r²SCAN run on orthorhombic BaSiO3 finished: G-modulus = 31.4 GPa, tensile modulus = 80 GPa
r²SCAN run on Al3BO6 [P21] finished: G-modulus = 146.3 GPa, tensile modulus = 362 GPa
r²SCAN run on hexagonal VCr2P3 [P63/mmc, #194] finished: G-modulus = 94 GPa, tensile modulus = 221 GPa
r²SCAN run on tetragonal BaIrSnF [P4/nmm, #129] finished: G-modulus = 28 GPa, tensile modulus = 72 GPa
r²SCAN+rVV10 run on Ca3PbSe4 [Pm-3m] finished: G-modulus = 34 GPa, tensile modulus = 83 GPa
GGA-PBE run on cubic Ti3Nb5 [Im-3m, #229] finished: G-modulus = 21 GPa, tensile modulus = 61 GPa
GGA-PBE run on tetragonal Eu2OsIr3Si4 [P-4m2, #115] finished: G-modulus = 93.9 GPa, tensile modulus = 229 GPa
r²SCAN+rVV10 run on rhombohedral Tl4Ba3Se5 [R-3m, #166] finished: G-modulus = 12 GPa, tensile modulus = 31 GPa
r²SCAN+rVV10 run on orthorhombic TlCu2Br3 [Cmcm, #63] finished: G-modulus = 9 GPa, tensile modulus = 24 GPa
r²SCAN run on rhombohedral WRe2Rh2 [R-3m, #166], spin polarization neglected finished: G-modulus = 142 GPa, tensile modulus = 373 GPa
r²SCAN run on monoclinic Lu4Zn15 [C2/m, #12] finished: G-modulus = 40 GPa, tensile modulus = 104 GPa
r²SCAN run on Be3Sc2O3(BO3)2 [P3] finished: G-modulus = 73 GPa, tensile modulus = 190 GPa
r²SCAN run on trigonal Sr2TeCl2 [P-3m1, #164] finished: G-modulus = 18 GPa, tensile modulus = 45 GPa
r²SCAN run on hexagonal ScCuGe [P-62m, #189] finished: G-modulus = 75 GPa, tensile modulus = 185 GPa
r²SCAN run on tetragonal TiRh [P4/mmm, #123] finished: G-modulus = 54 GPa, tensile modulus = 148 GPa
r²SCAN run on tetragonal Fe2CoBeSi2 [I4/mmm, #139] finished: G-modulus = 165 GPa, tensile modulus = 408 GPa
r²SCAN run on cubic MgSc2S4 [Fd-3m, #227] finished: G-modulus = 29 GPa, tensile modulus = 78 GPa
r²SCAN+rVV10 run on trigonal KLiNb2O6 [P-3, #147] finished: G-modulus = 29.6 GPa, tensile modulus = 75.7 GPa
r²SCAN run on monoclinic Y2MgHfS6 [P21/c, #14] finished: G-modulus = 38 GPa, tensile modulus = 97 GPa
r²SCAN+rVV10 run on trigonal RbTl5O3 [P31m, #157] finished: G-modulus = 13 GPa, tensile modulus = 33 GPa
r²SCAN run on hexagonal Gd2CTe [P63/mmc, #194] finished: G-modulus = 54.8 GPa, tensile modulus = 136 GPa
r²SCAN run on tetragonal Hf3Ge2 [P4/mbm, #127] finished: G-modulus = 93 GPa, tensile modulus = 229 GPa
GGA-PBE run on tetragonal NiSc4BN4 [P4/nmm, #129] finished: G-modulus = 134 GPa, tensile modulus = 328 GPa
r²SCAN run on hexagonal BaRh3In2 [P6/mmm, #191], spin polarization neglected finished: G-modulus = 48 GPa, tensile modulus = 125 GPa
r²SCAN+rVV10 run on K3Sc4NbO10 [P1] finished: G-modulus = 38.5 GPa, tensile modulus = 99.9 GPa
r²SCAN+rVV10 run on rhombohedral Na2LiBe3As3 [R3m, #160] finished: G-modulus = 30 GPa, tensile modulus = 74 GPa
r²SCAN run on BC2N [R3m] finished: G-modulus = 462 GPa, tensile modulus = 1006 GPa [lab value: BC2N (cubic (c-BC2N)): shear modulus 238 GPa (polycrystal, nanostructure, nanocrystalline, Brillouin scattering)]
r²SCAN run on monoclinic Na3BiO4 [C2/m, #12] finished: G-modulus = 48.1 GPa
r²SCAN run on orthorhombic Hf5TaSn2B [Amm2, #38] finished: G-modulus = 86 GPa, tensile modulus = 214 GPa
r²SCAN run on trigonal Li6CaPb2 [P-3m1, #164] finished: G-modulus = 20.1 GPa, tensile modulus = 48 GPa
GGA-PBE run on ScPdPtGa [F-43m] finished: G-modulus = 23.5 GPa, tensile modulus = 67 GPa
r²SCAN+rVV10 run on triclinic TlPbSbO3 [P-1, #2] finished: G-modulus = 18 GPa, tensile modulus = 45 GPa